DFT results

formula & space group & case & theory & remark & result \\
\hline
CuAl2 & I4/mcm & W on Al's site, θ phase structure, 96-site supercell & DFT-r2SCAN & - & largest eigenvalue of the elastic dipole tensor -1.2 eV \\
tetragonal (P42/nmc) HfO2 with C on 1.56% of the anion sites and compensating vacancies on 1.56% of the O sites & - & stress-free, Hf32CO62 cell & DFT-PBEsol & the same calculation in r2SCAN+rVV10 missed its lab check; the tetragonal cell is distorted, and is tetragonal only on average & ΔE relative to the polar Pca2_1 phase 35.9 meV per formula unit \\
wurtzite AlN & - & germanium-zinc pair (Ge$_{Al}$–Zn$_{Al}$), charge +1, spin 1/2, about C1 symmetry, nucleus: Al with 4 N at 1.86 to 1.90 Å, 1.9 Å from the atom with the most spin & r²SCAN on HSE06 geometries & the isotropic part lacks core polarization & isotropic component of the aluminum-27 hyperfine interaction -22.3 MHz; ²⁷Al anisotropic hyperfine constant b (A∥ = a + 2b) 0.86 MHz \\
clean (101) face of TiO$_{2}$ in the anatase structure & - & surface Ti atom (bonded to 5 O, and to O of the adsorbate; 0.7 Å below the adsorbate-free surface's top heavy atom) beside intact adsorbed EtOH, coverage 0.86 per nm² & PBEsol ΔSCF on r²SCAN+rVV10 geometries & less sure for a transition metal in a compound & XPS chemical shift of Ti 2p3/2 from the substrate component 0.04 eV \\
ZrO$_{2}$ in the centrosymmetric orthorhombic Pbcn structure with scandium substituting for 3.12% of the cations and chlorine for 1.56% of the anions & - & stress-free, one quasi-random Zr31ScO63Cl cell & DFT-PBEsol & not checked against measurements & ΔE relative to the polar Pca2_1 phase 101.6 meV per formula unit \\
a-InZnO (In:Zn = 5:1) & - & O atom (bonded to 4 In; 2.95 Å from the defect) at an O vacancy holding one H (charge +1; as H on metal; the missing O was bonded to 2 In and 1 Zn; nearest metals Zn at 1.9 Å, In at 2.2 Å, In at 2.5 Å, Zn at 3.2 Å and In at 3.2 Å) & LAK on r²SCAN geometries & such values missed their lab check; a learned potential made the glass & ¹⁷O quadrupole coupling constant (C_Q) 3.16 MHz \\
[Mn(C$_{2}$H$_{5}$O$_{7}$P$_{2}$)(OH)(H$_{2}$O)$_{3}$]⁻(aq) & - & octahedral, quintet, ligand bound by 2 phosphoryl O, protonated at alcohol O and phosphoryl O; ligand, in any protonation state: 1-hydroxyethane-1,1-diphosphonate & ωB97M-V/SMD//B3LYP-D4 with no outer waters & - & energy of the highest occupied molecular orbital -9.824 eV; E$_{LUMO}$ (possibly a diffuse state) -0.624 eV; implicit solvation energy -354.6 kJ mol⁻¹; dipole moment about the center of mass 12.06 D \\
amorphous SiOCN with 11 at.% H (Si$_{40}$O$_{40}$N$_{18}$C$_{10}$H$_{14}$ model) & - & reaction Si-O + HCl → Si-Cl + H-O of one molecule with one Si-O bond, at one 1.66 Å bond picked as typical, with the attacked Si bonded to 2 O, 1 N and 1 C, and the leaving O to 2 Si at an angle of 120° to the bond, with the molecule beside it, before it reacts & r²SCAN+rVV10 & the glass is a bond-switching model & interatomic distance from the attacked Si center to the leaving-group O 1.68 Å; separation between the Si under attack and the incoming molecule's Cl 3.84 Å; separation of the migrating hydrogen from the molecule-derived chlorine 1.31 Å; distance between the leaving O and the transferred H 1.73 Å \\
α-AlF$_{3}$(01$\bar{1}$2) with a single AlF$_{3}$ ad-unit & - & ligand transfer F* + TiCl4 → Cl* + TiFCl3, which hands Cl to the added Al atom (originally bonded to 5 F; already with 2 Cl in place of as many F), 1.92 nm² cell & RPBE//r²SCAN+rVV10 & not checked against measurements & adsorption energy before reaction (negative if bound) 0.03 eV \\
TiSi$_{2}$ & Fddd & Mg randomly substituted for Ti, 11.9 per 100 lattice sites, or 36% of the Ti sites & DFT-PBEsol & - & minimum interatomic distance r$_{min}$ for Mg-Mg pairs 3.07 Å; minimum Mg–Ti nearest-neighbor distance 3.08 Å; minimum Mg–Si nearest-neighbor distance 2.56 Å; minimum interatomic distance r$_{min}$ for Ti-Ti pairs 3.13 Å; minimum Ti–Si nearest-neighbor distance 2.49 Å; minimum interatomic distance r$_{min}$ for Si-Si pairs 2.44 Å \\
Sn_Ru in Ru(10$\bar{1}$1) (site depth 0.3 Å) & - & - & r²SCAN+rVV10 on rescaled rev-vdW-DF2 geometries & the same calculation in rev-vdW-DF2 missed its lab check on pure metals & substitution energy referenced to solid α-Sn and solid Ru -1.64 eV; segregation energy E$_{seg}$ with respect to the same type of site at a depth of 4.4 Å (negative if this site is favoured) -2.32 eV \\
dimerized Si(100) slab (2×1 reconstruction, one terminal H per dimer atom) & - & band of the C-H stretch of CH bonded to two C and Si (one mode per cell) at the reacting site after the step Si-H* + CoCp2 → Si-C5H5* + CoH(C5H5), 1.2 nm² cell & rev-vdW-DF2 & the product may have lower forms & ν̃_harm 2961 cm-1 \\
interstitial O near the interface of SiO$_{2}$ on the polar faces of 4H-SiC & - & 2.2 Å into the 4H-SiC from interface 2, the C face, (000-1), of 4H-SiC against SiO2, bonded to 3 Si at charge +2, bonded to 1 C + 2 Si at charge -2 & DFT-r2SCAN & one site in one model; includes a wider rearrangement of the stack; involves a charge that breaks a bond of the interface's own; the defect moves or rebonds away from this site; its depth differs with its charge; the same calculation in HSE06 missed its lab check & effective correlation energy U (negative for negative-U behavior), charge state +1 0.93 eV; effective correlation energy U (negative for negative-U behavior), charge state 0 0.97 eV \\
SiH$_{2}$I$_{2}$ on Si-terminated tetragonal MoSi$_{2}$(112) with 8.1 preadsorbed Cl atoms per nm² & - & 1.24 nm² cell & rev-vdW-DF2 & this method missed its lab check on clean surfaces; the surface itself rearranges; the layer has a lower arrangement that the search missed; may include a further rebuilding of the surface & surface binding energy of the adsorbate, E$_{b}$ (negative if bound) -0.47 eV; adsorption energy relative to that on the clean surface (positive = destabilized) 0.16 eV \\
amorphous In-Ga oxide (In:Ga = 2:1) & - & O atom (bonded to 2 In and 1 Ga; 2.84 Å from the defect) at interstitial H (charge -1; as a hydroxyl; nearest metals Ga at 2.5 Å, In at 2.6 Å, In at 2.7 Å, Ga at 2.8 Å and In at 3.5 Å) & DFT-r2SCAN & not checked against measurements; a learned potential made the glass; it may ionize in a larger cell; metals trap two of the electrons, and in HSE06 such forms are almost never as stable as charge +1; without the cell's charged background, about 0.2 eV higher per unit of positive charge; with the core hole its sign may differ & initial-state O 1s core-level binding energy shift relative to the O average in the defect-free film -0.79 eV; initial-state O 1s core-level binding energy shift relative to the same atom in the defect-free structure -0.32 eV \\
polar orthorhombic (Pca21) HfO2 with Ca on 3.12% of the cation sites and Mo on 3.12% of the cation sites & - & stress-free, one quasi-random Hf30CaMoO64 cell, uniform polarization reversal with oxygen crossing the cation planes, through Pbcm & DFT-r2SCAN & the same calculation in r2SCAN+rVV10 missed its lab check; real films switch at far lower fields & intrinsic switching field from the maximum slope of the energy path, forward 19.5 MV/cm; backward-switching intrinsic E$_{c}$, from the steepest gradient of the energy–polarization path 20.2 MV/cm \\
hydroxylated α-cristobalite SiO$_{2}$(101) (single silanols, 4.9 OH/nm²) & - & band of the Hf-Cl stretch of Cl bonded to Hf (2 modes per cell) at the reacting site after the step O-HfCl3* + MeNH2 → O-HfCl2(NHMe)* + HCl (earlier: HfCl4 binds at O-H and loses Cl as HCl), 1.6 nm² cell & DFT-PBEsol & not checked against measurements; another conformer than in r2SCAN+rVV10; the product may have lower forms; less sure, as it couples to atoms that were held; rough, from few k-points & in-plane IR intensity per cell (x + y) 41 km/mol \\
P21/c HfO$_{2}$ co-doped with 6.25% La on the cation sublattice and 3.12% H on the anion sublattice & - & stress-free, one quasi-random Hf30La2O62H2 cell & DFT-PBEsol & - & tr(ε^S)/3 (static, relative) 18.9; lowest eigenvalue of the clamped static dielectric tensor 15.7; intermediate principal static dielectric constant (strain-clamped) 19.7; highest principal component of the static clamped-strain permittivity 21.3 \\
a-GaZnO (Ga:Zn = 1:5) & - & Zn atom (with a share of the trapped electrons; neighbours O at 1.99, 2.00 and 2.17 Å; nearest metal Ga at 2.44 Å; 1.78 Å from the defect) at an O vacancy holding one H (charge -1; as H on metal; the missing O was bonded to 1 Ga and 3 Zn; nearest metals Ga at 1.6 Å, Zn at 1.8 Å, Zn at 2.1 Å, Zn at 2.7 Å and Ga at 3.2 Å) & HSE06 on r²SCAN geometries & such values missed their lab check; a learned potential made the glass; metals trap two of the electrons, and in HSE06 such forms are almost never as stable as charge +1; the sign means little, as η is near 1 & ⁶⁷Zn quadrupolar coupling constant C_Q 25.9 MHz; asymmetry parameter η of the electric field gradient tensor 0.94 \\
gaseous acetonitrile (MeCN) & - & C atom (bonded to 3 H and C), isolated molecule & all-electron r²SCAN ΔSCF on r²SCAN+rVV10 geometries & - & ΔBE(C 1s) vs. gas-phase CH$_{4}$ (reference C bonded to 4 H) 1.95 eV \\
Pt(CH$_{2}$CHCH$_{2}$)(CH$_{2}$CHCH)(a) → Pt(CH$_{2}$CHCH$_{2}$)(a) + CH$_{2}$CHCH(a) on the platinum (111) surface & - & - & harmonic transition-state theory on optB88-vdW//rev-vdW-DF2 & the same calculation in rev-vdW-DF2 missed its lab check on barriers & base-10 logarithm of the forward reaction rate constant in s⁻¹ at 200 °C 9.3; base-10 logarithm of the forward reaction rate constant in s⁻¹ at 300 °C 9.9; base-10 logarithm of the forward reaction rate constant in s⁻¹ at 400 °C 10.4; base-10 logarithm of the per-site reverse rate constant in s⁻¹ at 300 °C and unit coverages 9.2 \\
SiH$_{2}$I$_{2}$ + SiH$_{2}$Cl$_{2}$ → SiH$_{2}$ISiHCl$_{2}$ + HI (silylation, gas phase) & - & - & transition-state theory with Eckart tunneling on PW6B95-D3(BJ)//ωB97X-D3(BJ) & not checked against measurements & log10 k$_{HPL}$ at 100 °C (k in cm³/molecule/s) -42.2; log10 k$_{HPL}$ at 200 °C (k in cm³/molecule/s) -36.3; log10 k$_{HPL}$ at 300 °C (k in cm³/molecule/s) -32.5; log10 k$_{HPL}$ at 400 °C (k in cm³/molecule/s) -29.7 \\
gas-phase dissociative ionization e⁻ + SbMe2(NiPr2) → SbMe(NiPr2) + CH3⁺ + 2 e⁻ & - & - & B2GP-PLYP-D3(BJ)//ωB97X-D3(BJ) & not checked against measurements & thermochemical reaction threshold ΔE(0 K) 12.17 eV \\
HfO$_{2}$/SiO$_{2}$ (both amorphous) between (001)-oriented TiN electrodes with O added at an areal density of 1.7 nm⁻² & - & added O atom (bonded to 5 Ti at 2.08 to 2.24 Å; in the electrode's outer plane against the amorphous HfO2) at O on N's site (in the electrode's outer plane against the amorphous HfO2) in a stack & r²SCAN ΔSCF & atoms' shifts narrowly missed their lab check; one small model of the interface; the stack has a lower, rebuilt form; the shift's zero is unsure by a few tenths of an eV & shift in the oxygen 1s core-electron binding energy from its mean between 3 and 5.5 Å from the metal in defect-free amorphous HfO$_{2}$ -0.60 eV \\
bond cleavage in N$_{2}$O* to yield NO* and N* on Rh(111) with an acetylacetonate adlayer of 1.9 ligands nm⁻² & - & 1.57 nm² cell, acac: acetylacetonate & harmonic transition-state theory on r²SCAN+rVV10//rev-vdW-DF2 & the same calculation in rev-vdW-DF2 missed its lab check on clean surfaces' barriers; the slab's lower magnetic state isn't used & base-10 logarithm of the forward reaction rate constant in s⁻¹ at 200 °C 10.2; base-10 logarithm of the forward reaction rate constant in s⁻¹ at 300 °C 10.6; base-10 logarithm of the forward reaction rate constant in s⁻¹ at 400 °C 10.9; base-10 logarithm of the per-site reverse rate constant in s⁻¹ at 300 °C and unit coverages -7.3; log10(s$_{r}$) at 300 °C, with s$_{r}$ the reactive sticking coefficient without blocking by the layer 0.0 \\
bare monoclinic HfO2(001) & - & ordered monolayer of the carboxylic acid C7H5F9O2 (R-COOH → RCOO* + H*, R = 1H,1H,2H,2H-perfluorohexyl, H* on a surface anion), 2.53 molecules per nm², 2 per cell & r²SCAN+rVV10 on rev-vdW-DF2 geometries & this kind of calculation missed its lab check; such changes were mostly too negative; the surface may rebuild to a lower form; includes a rearrangement of the surface & ΔΦ (vacuum level shift, no band bending) -1.31 eV \\
hexagonal GaN & - & manganese-hydrogen pair (Mn$_{Ga}$–H$_{i}$), net spin 4 μB at charge +1 and 5 μB at charge 0 & DFT-r2SCAN & - & configuration coordinate displacement ΔQ for the +1/0 transition 1.61 amu^½ Å; maximum ionic displacement between the +1 and 0 charge states 0.17 Å \\
(0001)-oriented wurtzite Al$_{0.67}$Sc$_{0.33}$N between shorted (110)-oriented molybdenum electrodes & - & 8 cation planes thick, ordered alloy with zigzag chains of the rarer cation, bcc Mo strained to fit the film, abrupt single-domain model, with Hf in place of all the outermost cations at its top interface & r²SCAN+rVV10 & not checked against measurements & average electron barrier of the two contacts, poled up minus poled down -0.22 eV; energy per unit area for upward polarization relative to downward -1.28 J/m²; top-electrode voltage that equalises the energies of the two polarisation states (to first order) 0.59 V \\
Ni(111) (clean surface) & - & C atom (in C6H18N3Ti; bonded to 3 H and N; one of 6 alike) of the adsorbed product of the step Ti(NMe2)4 → Ti(NMe2)3* + NMe2*, coverage 1.20 per nm² & r²SCAN on r²SCAN+rVV10 geometries & the product may have lower forms; the hole is probably overscreened in this small cell; a charge-transfer final state, so the main line may lie higher & Bader charge on C in the core-hole state, including the charge of the hole -0.75 e; Bader electron gain ΔN of the adsorbate in response to core ionization (overestimates the transferred charge) 0.71 \\
a-GaZnO (Ga:Zn = 1:1) & - & Zn atom (neighbours O at 1.91, 1.94 and 2.03 Å; H at 1.64 Å; nearest metal Zn at 2.99 Å; 1.64 Å from the defect) at an O vacancy with one H 4.0 Å away (charge -1; as H on metal; the missing O was bonded to 2 Ga and 2 Zn; the metals nearest to the vacant site are Ga at 1.3 Å, Zn at 1.8 Å, Zn at 2.1 Å, Zn at 3.2 Å and Zn at 3.4 Å) & r²SCAN ΔSCF & not checked against measurements; a learned potential made the glass; metals trap two of the electrons; without the cell's charged background, about 0.2 eV higher per unit of positive charge & Zn 2p core-level binding energy shift relative to the Zn average in the defect-free film -0.48 eV \\
Cu$_{2}$O(111) from a bare start, with 4.8 O per nm² substituted, each by 2 Cl & - & removal of one surface atom as CuCl(g), 1.24 nm² cell & r²SCAN+rVV10 & not checked against measurements; a rebuilt layer, which a real surface needn't reach; an upper bound & ΔE$_{removal}$ at the most favorable site found, with any ligands drawn from the surface 3.16 eV \\
sublimation 1/2 Al2(NHtBu)2(NMe2)4(s) → AlC8H22N3(g) & - & molecular crystal, space group P21/c, 2 formula units per primitive cell & rev-vdW-DF2 & this method missed its lab check on differences between like compounds & ZPE(gas) − ZPE(crystal) -4.1 kJ mol⁻¹ \\